DFT results

Calculations on a surface Ir atom (bonded to 9 Ir, and to N of the adsorbate; 0.1 Å above the adsorbate-free surface's top heavy atom; one of 3 alike) beside the adsorbed product of the step Ta(NMe2)5 → Ta(NMe2)4* + NMe2* on pristine Ir(111) (coverage 0.98 per nm²) with PBEsol ΔSCF on r2SCAN+rVV10 geometries (remark: its lab check passed, but had no case like this; the product may have lower forms) yield an Ir 4f7/2 binding energy (referenced to the Fermi level, calibrated to one measured line) of 60.70 eV and a binding energy offset of the iridium 4f7/2 photoemission peak from the substrate's own peak of -0.10 eV.